First-principles data

Compound; Symmetry; System; Functional; Remark; Heat of solution from its element [eV]
LiTbGe; P-62m; dilute Ga solute; r2SCAN; "it replaces Ge; with a chemical potential of -2.46 eV for the replaced atom"; -1.38
δ-tungsten mononitride; P-6m2; Al at infinite dilution; r2SCAN; "it replaces W; with a chemical potential of 0.0 eV for the replaced atom"; -1.99
Ge3 Si1 Ti4; P2_1/m; dilute B_{Si}; r2SCAN; with a chemical potential of -0.27 eV for the replaced atom; 0.41
Al1 C1 Ti3; Pm-3m; Sn at infinite dilution; r2SCAN; "it replaces Al; with a chemical potential of -0.95 eV for the replaced atom"; -0.97
Al7 Co2 Mn2; C2/m; Y at infinite dilution; r2SCAN; "it replaces Al; with a chemical potential of -0.24 eV for the replaced atom"; 1.09
dicobalt nitride; Pnnm; dilute Nb_{Co}; r2SCAN; with a chemical potential of 0.0 eV for the replaced atom; -1.37
Eu1 Se3 Zr1; Pnma; Ca at infinite dilution; r2SCAN; "it replaces Eu; with a chemical potential of -3.8 eV for the replaced atom"; -3.41
Hf1 Pd1 Sb1; Pnma; Mn at infinite dilution; r2SCAN; "it replaces Pd; with a chemical potential of -0.97 eV for the replaced atom"; -0.01